{"formula": "glassy InGaZnO4", "case": "O atom (bonded to 4 Zn; 3.27 Å from the defect) at an O vacancy (charge +2; the missing O was bonded to 2 In and 2 Zn; nearest metals Zn at 2.2 Å, In at 2.4 Å, In at 2.4 Å, Ga at 3.0 Å and Zn at 3.5 Å)", "xc": "DFT-r2SCAN", "remark": "not checked against measurements; a learned potential made the glass; includes a lasting rearrangement of the glass; without the cell's charged background, about 0.2 eV higher per unit of positive charge; with the core hole its sign may differ", "initial-state O 1s binding-energy shift (relative to its element's mean in the defect-free film) [eV]": 0.25, "initial-state O 1s binding-energy shift (relative to the same atom without the defect) [eV]": 0.11}